Calculated properties

Task: estimate the rev-vdW-DF2 result for one Ta atom on free-standing monolayer 1H-TaS2 with one S vacancy in the upper face (where it lands from below).
Answer: q_Bader(Ta) 1.19 e, local magnetic moment on the Ta atom from Hirshfeld partitioning 0.00 μB, net magnetic moment (spin) 0 μB, distance of closest approach between Ta and S atoms 2.27 Å and closest Ta-Ta contact 2.87 Å

Task: estimate the r2SCAN+rVV10 on rescaled rev-vdW-DF2 geometries result for one P atom replacing one Al atom 5.3 Å under the Al-terminated (110) face of Al3Ta (remark: the same calculation in rev-vdW-DF2 missed its lab check on pure metals).
Answer: ΔE_sub (P from PH3(g) − 3/2 H2(g), Al to Al(s)) 0.68 eV

Q: What does HSE06 on r2SCAN geometries give for a Zn atom (neighbours O at 1.87, 1.91 and 1.99 Å; H at 1.74 Å; nearest metal Ga at 2.84 Å; 1.74 Å from the defect) at interstitial H (charge 0; as H on metal; nearest metals Zn at 1.7 Å, Zn at 1.8 Å, In at 3.0 Å, Zn at 3.1 Å and Ga at 3.5 Å) in amorphous InGaZnO4 of low density (5.24 g/cm³) (remark: a learned potential made the glass; the structure isn't a minimum in HSE06; the isotropic part lacks core polarization; this form is never the stable one in HSE06)?
A: The A_iso(⁶⁷Zn) is -18.3 MHz, the smallest-magnitude principal value of the ⁶⁷Zn hyperfine tensor is 6.2 MHz, the ⁶⁷Zn hyperfine tensor eigenvalue of second-largest magnitude is -26.8 MHz and the principal ⁶⁷Zn HFCC (largest in magnitude) is -34.2 MHz.

Q: What does r2SCAN+rVV10//rev-vdW-DF2 give for AlCl2F/CoAl(110) with mixed Al/Co termination (remark: the same calculation in rev-vdW-DF2 missed its lab check on binding energies; some starts fell apart, so it may be short-lived; the slab's lower magnetic state isn't used)?
A: The harmonic-oscillator adsorption free energy at 10 Pa, 200 °C is -0.97 eV, the harmonic-oscillator adsorption free energy at 10 Pa, 300 °C is -0.70 eV and the harmonic-oscillator adsorption free energy at 10 Pa, 400 °C is -0.45 eV.

Q: What does r2SCAN+rVV10 give for the reaction O-[C4H12NSi]* + Hf(NMe2)4 → O-Hf(NMe2)3* + [C4H12NSi]NMe2 (Hf(NMe2)4 = tetrakis(dimethylamido)hafnium) at a full inhibitor layer of bis(dimethylamino)dimethylsilane (bound by SiMe2(NMe2)2 + H* → SiC4H12N* + C2H7N; 2.1 per nm²), less one molecule per cell, on amorphous SiO2 surface with an OH density of 4.1 nm⁻² (in-plane cell area 1.45 nm²) (remark: one patch of a glass that a learned potential made; the reference layer relaxed to a lower form; the slab has a lower form)?
A: The Si–N distance between the reacting atoms in the transition state is 2.23 Å, the Hf–O distance between the reacting atoms in the transition state is 2.98 Å, the Si–O distance between the reacting atoms in the transition state is 1.76 Å and the Hf–N distance between the reacting atoms in the transition state is 2.22 Å.

Q: What does ωB97M-V/SMD//B3LYP-D4 give for the 3rd TS of Si-O scission in SiO2 wet etching (etchant HF, water solvent, cluster model Si(OSiH3)F2-OSiH3) (1 further explicit water, etchant at 1 mol/L, associative path; at this point: Si-O breaks)?
A: The Wiberg bond index of the Si–O bond to the leaving group is 0.22, the IAO charge on the central Si atom is 2.07 e and the IAO-derived partial atomic charge on the O being displaced is -0.87 e.

Q: What does B2GP-PLYP-D3(BJ)//ωB97X-D3(BJ) give for gaseous Ga(C5Me5) (name: (pentamethylcyclopentadienyl)gallium) (remark: not checked against measurements)?
A: The IP_vert is 7.76 eV.

Q: What does LC-ωPBE-D3(BJ)/SMD//B3LYP-D4 give for the reaction HF + Si(OH)2(OSiH3)(CH2SiH3) → SiH3(OH) + SiF(OH)2(CH2SiH3) in aqueous solution (solutes in molecular (undissociated) form, 1 M in pure water, implicit solvation only) (remark: checked against only a few measurements; the continuum hydrates HF too weakly)?
A: The ΔG at 25 °C is -28.5 kJ/mol.

Task: estimate the PBEsol + Landauer transport result for Ag on the Si site at the (110) twin boundary in MnP-type NiSi (GB solute coverage = 2.94 atoms nm⁻²) (remark: the same calculation in r2SCAN missed its lab check on pure metals' clean boundaries; may not be converged).
Answer: solute contribution to the specific grain boundary resistance 0.61 fΩ m², Sharvin-corrected specific resistance 1.75 fΩ m², average probability of electron reflection 52.0 % and specific Landauer conductance (per unit area) 0.2962 ×10¹⁵ S/m²

Task: estimate the r2SCAN+rVV10 result for NF2 on hydroxylated α-Al2O3(0001) with 15.3 bridging OH per nm² (coverage 0.73 × 10¹⁴ cm⁻², molecular state) (remark: not checked against measurements).
Answer: adsorption energy (negative if bound) -0.25 eV

Task: estimate the r2SCAN with spin–orbit coupling result for YNiAl2 (space group Cmcm) (r2SCAN structure, axes a < c < b).
Answer: Sharvin conductance per unit area through the (001) plane 0.292 ×10¹⁵ S/m², Sharvin conductance per unit area through the (100) plane 0.523 ×10¹⁵ S/m², Sharvin conductance per unit area through the (010) plane 0.346 ×10¹⁵ S/m², Sharvin conductance per unit area through the (110) plane 0.517 ×10¹⁵ S/m², Sharvin conductance per unit area through the (101) plane 0.484 ×10¹⁵ S/m² and Sharvin conductance per unit area through the (011) plane 0.354 ×10¹⁵ S/m²

Task: estimate the r2SCAN+rVV10 result for a Si atom (in ClSi; bonded to Cl, and to 3 Rh of the surface) of reacted SiCl2 (split into ClSi (on Rh) and Cl (on Rh)) on Rh(111) (clean surface) (surface coverage 1.01 nm⁻²) (remark: other products may be lower).
Answer: r(Si-Cl) 2.03 Å, minimum Si–Rh bond distance to the substrate 2.27 Å, maximum Si–Rh bond distance to the substrate 2.28 Å and height h above the top non-H atom of the adsorbate-free slab 1.7 Å